First-principles data

DFT-PBEsol run on Pt4Ni5(100) surface (space group I4/mmm, #139), 7.8 Å film finished: theoretical bandgap energy = 0.00 eV
PBEsol+D3(BJ) run on ZnSbI (space group Cmcm, #63) finished: hole effective mass mh* harmonically averaged over directions = 0.204 m_0
DFT-PBEsol run on Rb2Te5 (space group C2/m, #12) (remark: doubtful: the gap is so narrow that the bands may be crossed or inverted) finished: theoretical bandgap energy = 0.03 eV
DFT-PBEsol run on Na3Mg2BiO6 (space group C2/m), neutral Bi-on-Mg antisite, 36-atom cell finished: theoretical width of the largest electronic gap close to EF = 1.698 eV, theoretical energy gap between occupied and unoccupied states = 0.000 eV
MN15-L run on Pt5Ni3 (space group P4/mmm), Zn substituting for Ni (site 1 of 2), 16.7% Zn (remark: doubtful) finished: total spin moment per cell = 7.919 μB
DFT-HSE06 run on W9NiSi6 (space group C2), neutral Si vacancy (next to 2 Si and 8 W), 32-atom cell, from the pure elements (remark: doubtful: it includes the strain energy of another functional's geometry) finished: defect formation energy = 1.73 eV
DFT-HSE06 run on YRu4P2 (space group P42/mnm), (001) surface, 3.7 Å film (remark: doubtful: it includes the strain energy of another functional's geometry) finished: surface energy per unit area = 2.26 J m⁻²
DFT-r2SCAN run on FeIr3 (space group Pm-3m, #221), substitutional Mg impurity at the Fe site, 1 in 8 finished: N(E) within ~0.4 eV of EF = 0.912 states/eV per atom, degree of spin polarisation around EF = 21.37 %, maximum local spin moment = 3.241 μB